Formula  Symmetry  Theory  Computed VBM–CBM gap [eV]
Ta2NbCN2  Amm2  PBE  0.0